BaSi2O5 [Pnma] was studied in DFT-r2SCAN, where its rms displacement at 298 K (Ba, a) equals 0.085 Å, its rms displacement at 298 K (Ba, b) equals 0.091 Å, its rms displacement at 298 K (Ba, c) equals 0.104 Å, its rms displacement at 298 K (Si, a) equals 0.078 Å, its rms displacement at 298 K (Si, b) equals 0.073 Å and its rms displacement at 298 K (Si, c) equals 0.082 Å.